First-principles data

| crystal | symmetry | system | theory | remark | isotropic ²⁷Al hyperfine coupling a [MHz] | axial ²⁷Al hyperfine coupling b (A∥ = a + 2b) [MHz] |
|---|---|---|---|---|---|---|
| wurtzite aluminum nitride | - | S substitutional on N paired with a N monovacancy, charge -1, spin 1/2, about C1 symmetry, nucleus: Al with 3 N at 1.93 to 1.95 Å, 2.91 Å from the atom with the most spin | HSE06 hybrid DFT | the isotropic part lacks core polarization | 190 | 14.6 |
| o-hafnium oxide | #29 | Al substitutional on Hf paired with an O monovacancy, charge 0, spin 1/2, on the O site with 4 Hf at a mean 2.18 Å, about C1 symmetry, nucleus: Al with 6 O at 1.91 to 2.12 Å, part of the defect, 3.77 Å from the atom with the most spin | r2SCAN on HSE06 geometries | the electron may be partly the host's own; the isotropic part lacks core polarization | 0.08 | 0.36 |